r²SCAN+rVV10 gives adsorption of CO on bare hexagonal La$_{2}$O$_{3}$(0001) (coverage 0.83 per nm², intact) a distortion energy of the surface on adsorption of 0.01 eV, a distortion energy of the adsorbate, E$_{dist}$,ads of 0.00 eV, an interaction energy of adsorbate and substrate frozen in their adsorbed geometries of -0.32 eV, a nonlocal dispersion component of E$_{ads}$ of -0.10 eV, an adsorption-induced change in zero-point energy of 0.03 eV and a highest adsorbate harmonic frequency of 2186 cm^-1. transition-state theory on ωB97M-V//PBE0-D3(BJ) gives the gas-phase reaction Ta(NtBu)(NMe2)3 + HF → Ta(NtBu)F(NMe2)2 + HNMe2 (remark: not checked against measurements; the reactants first form a complex; the barrier from the reactants' complex may be much higher) a log10 of the rate per molecule in s⁻¹ at a co-reactant partial pressure of 100 Pa and 200 °C of 5.8, a log10 of the rate per molecule in s⁻¹ at a co-reactant partial pressure of 100 Pa and 300 °C of 5.2 and a log10 of the rate per molecule in s⁻¹ at a co-reactant partial pressure of 100 Pa and 400 °C of 4.9.